Within r2SCAN, NaPt8 [P-3m1, No. 164] is found to have a mean atomic volume of 15.3 A^3/atom.
Within r2SCAN, YAl2 [P63/mmc] is found to have a mean atomic volume of 20.2 A^3/atom.
ordered FeGa0.25Al0.75(112) surface [Pmmm, No. 47] was studied in r2SCAN, where its WF equals 4.72 eV.
Within the study of adsorption in HSE06 (starting from r²SCAN's structures), Sr2BeZn3P4(02-21) surface [P-3m1, No. 164] is found to have an E_ads of CO (HSE06) of -0.43 eV.